Calculated properties

MgZrPtAg (space group F-43m) | DFT (LDA) | theoretical band gap: 0.00 eV
NaIn2GaI4 (space group P2/m), +1.5% uniaxial deformation along [001], cell otherwise fixed | DFT-PBEsol | lowest optical phonon at the zone centre (negative if imaginary): 23.20 cm⁻¹
Ta2MoSi2 (space group P4/mbm) | DFT-HSE06 | volume: 15.1 Å³ per atom
PNO2F6 (space group Cmmm), pressure: 2 GPa | HSE06+D3 | theoretical band gap: 5.50 eV